Calculated properties

EuSrHfZrO6 (F-43m), at 6 GPa by r2SCAN → cell volume per atom 13.6 Å^3/atom
CdCl2-type nickel chloride (R-3m), at 3 GPa by SCAN → largest local spin magnetic moment μ_spin 1.607 μB [experiment: NiCl2 (CdCl2 type, R-3m) at ambient pressure: ordered moment = 2.11 μB (for Ni)]
MoSb (P-6m2) by PBE → product of resistivity and electron mean free path, averaged over directions 15.08 10⁻¹⁶ Ω m², ρλ perpendicular to the c-axis 15.47 10⁻¹⁶ Ω m², product of resistivity and electron mean free path along the c direction 14.36 10⁻¹⁶ Ω m², ν_VRH 0.278, isotropic aggregate V_P 5.138 km s⁻¹, polycrystalline transverse sound velocity 2.848 km s⁻¹
Ga2InN3 (Immm) by PET-OMat-S (machine-learned potential) → cell volume per atom 10.9 Å^3/atom